Calculated properties

Task: estimate the r²SCAN+rVV10 result for a (010) slab of Ag2 Ge1 S4 Sr1 (Pmn2₁, orthorhombic) (13.0-Å-thick slab).
Answer: electron affinity χ 3.80 eV

Q: What does LDA give for a (100) slab of tetragonal thallium monosulfide (I4/mcm, tetragonal) (3.8-Å-thick slab)?
A: The electron affinity χ is 4.55 eV.

Q: What does r²SCAN+D3(BJ)-ATM give for a (010) slab of F1 La1 O3 Se1 (P-1, triclinic) (13.4-Å-thick slab)?
A: The electron affinity χ is 1.22 eV.

Q: What does PBEsol+D3(BJ) give for a (100) slab of Na1 Rb1 Se1 (P4/nmm, tetragonal) (7.2-Å-thick slab)?
A: The electron affinity χ is 2.29 eV.

Q: What does rev-vdW-DF2 give for a 2D sheet of Al1 Cd1 Cl4 (P-1, triclinic) (1 monolayer)?
A: The electron affinity χ is 3.72 eV.

Task: estimate the optB88-vdW result for a (110) slab of In1 K1 Se1 (Cmcm, orthorhombic) (11.8-Å-thick slab).
Answer: electron affinity χ 3.81 eV

Q: What does LDA give for a 2D sheet of Br6 Ca2 Hg1 (C2/m, monoclinic) (3 ML)?
A: The electron affinity χ is 5.43 eV.

Task: estimate the r²SCAN result for a (100) slab of Al1 In2 N1 P2 (Imm2, orthorhombic) (9.4-Å-thick slab).
Answer: electron affinity χ 4.18 eV

Q: What does HSE give for a (100) slab of Cs1 I2 Li1 (P4/nmm, tetragonal) (11.0-Å-thick slab)?
A: The electron affinity χ is 1.63 eV.

Q: What does GAM give for a (010) slab of Br1 Ca1 I2 Rb1 (P2₁/m, monoclinic) (9.2-Å-thick slab)?
A: The electron affinity χ is 2.36 eV.

Task: estimate the HLE17 result for a (110) slab of Cu2 S2 Se1 Sn1 (Cmc2₁, orthorhombic) (17.3-Å-thick slab).
Answer: electron affinity χ 6.05 eV

Q: What does HSE give for a (100) slab of ZnAs₂ (zinc diarsenide) (P4₃2₁2, tetragonal) (8.0-Å-thick slab)?
A: The electron affinity χ is 4.08 eV.

Task: estimate the r²SCAN+D3(BJ) result for a (010) slab of H1 I1 O1 Sr1 (Pnma, orthorhombic) (4.2-Å-thick slab).
Answer: electron affinity χ 1.65 eV

Task: estimate the GGA-PBEsol result for a (100) slab of Hg3 Te5 Zn2 (Imm2, orthorhombic) (8.9-Å-thick slab).
Answer: electron affinity χ 4.02 eV

Q: What does GGA-PBEsol give for a (110) slab of Ag1 S1 Se2 Sr1 Y1 (Cmcm, orthorhombic) (7.8-Å-thick slab)?
A: The electron affinity χ is 3.27 eV.

Task: estimate the r²SCAN result for a (100) slab of Br2 Cl4 Cs2 Ir1 (I4/mmm, tetragonal) (7.4-Å-thick slab).
Answer: electron affinity χ 6.09 eV

Q: What does HISS give for the (110) surface of KTaO3 (C2/c) (7.8 Å film)?
A: The electron affinity χ is 1.07 eV.

Q: What does revTPSS give for a (10-10) slab of Ca1 Mg2 S3 (P-3m1, trigonal) (9.8-Å-thick slab)?
A: The electron affinity χ is 3.23 eV.

Q: What does rev-vdW-DF2 give for a 2D sheet of 16H polytype of cadmium diiodide (P6₃mc, hexagonal) (3 ML)?
A: The electron affinity χ is 4.20 eV.

Task: estimate the HSE result for a (110) slab of As1 Ba1 Cu1 (I4₁md, tetragonal) (4.7-Å-thick slab).
Answer: electron affinity χ 2.46 eV

Task: estimate the HSE06+D3 result for a 2D sheet of Sb₂Te₃ (diantimony tritelluride) (P-3m1, trigonal) (2 ML).
Answer: electron affinity χ 4.16 eV

Q: What does HSE give for a (110) slab of Be1 Cl3 Cs1 (C2/m, monoclinic) (20.9-Å-thick slab)?
A: The electron affinity χ is 0.85 eV.

Task: estimate the optPBE-vdW result for a (010) slab of As3 Ga3 In1 P1 (P1, triclinic) (6.0-Å-thick slab).
Answer: electron affinity χ 4.82 eV

Q: What does optB88-vdW give for S on the O site in a sheet of NiO₂ (nickel(IV) oxide) (substituted fraction x = 1/24) (remark: doubtful)?
A: The electron affinity χ is 6.84 eV.

Task: estimate the r²SCAN result for a (11-20) slab of Cd4 Se2 Te3 Zn1 (R3m, rhombohedral) (8.8-Å-thick slab).
Answer: electron affinity χ 3.90 eV

Task: estimate the LDA result for a (001) slab of cubic calcium zirconium hexafluoride (12.8-Å-thick slab).
Answer: electron affinity χ 3.27 eV

Q: What does PBEsol+D3(BJ) give for a sheet of Ga2TeSe (C2/m) (2 layers)?
A: The electron affinity χ is 3.86 eV.

Q: What does HSE give for a (100) slab of As4 Be1 Mg1 Sn2 (I-4, tetragonal) (8.7-Å-thick slab)?
A: The electron affinity χ is 3.70 eV.

Q: What does r²SCAN give for a (10-10) slab of CmCl₃ (P6₃/m, hexagonal) (12.7-Å-thick slab)?
A: The electron affinity χ is 4.44 eV.

Task: estimate the PBEsol+D3(BJ) result for a (10-10) slab of Br1 Cl2 Cs3 (P-3m1, trigonal) (8.6-Å-thick slab).
Answer: electron affinity χ 1.68 eV

Task: estimate the BLYP result for a (010)-cut slab of Ag2 F4 Pd1 (ca. 9 Å thick, in the ordered crystal's own setting, outermost F sites occupied by Cl).
Answer: electron affinity χ 4.45 eV

Q: What does LDA give for a sheet of β-TeI (C2/m) (1 layer)?
A: The electron affinity χ is 4.89 eV.